tetragonal Nb₄N₃ (niobium nitride) [I4/mmm], Sn impurity, Δμ_i ≤ 0 and vacancy E_f ≥ 0 as the only bounds on the rich limits, no limits from other compounds / RPBE on r2SCAN geometries (remark: not checked against measurements) / Q_int (equilibrium, Nb-rich, from the most stable site): 5.82 eV / Q_int (equilibrium, N-rich, from the most stable site): 7.19 eV
IrO2 [P42/mnm], dissolved Pt, rich limits set by the pure elements or spontaneous vacancies, ignoring other compounds / RPBE on r2SCAN geometries (remark: not checked against measurements; this route is in doubt) / Q_int (equilibrium, Ir-rich, from the most stable site): 5.50 eV / Q_int (equilibrium, O-rich, from the most stable site): 7.33 eV